1. (112̄0) wurtzite InP surface (P6₃mc), 4.2 Å film: PBE+D4 E_surf 0.7 J/m² [experiment: InP (F-43m): surface energy 0.86 J/m² ((110) face, fracture surface energy)]
2. Cd₉Zn₂HgS₁₂ (Cm): PET-OMat-S (machine-learned potential) speed of sound (shear waves, polycrystal) 1.994 km/s, elastic Debye temperature θD 227.6 K
3. double perovskite Sr₂NiMoO₆ (I4/m), In replacing Ni, 1 in 4: r2SCAN (remark: doubtful: it includes the strain energy of another functional's geometry) substitutional energy 0.1 eV
4. B₆P₅As (Cm), Si replacing P (site 4 of 5), 1 in 15: PET-OMat-S (machine-learned potential) substitutional energy 1.4 eV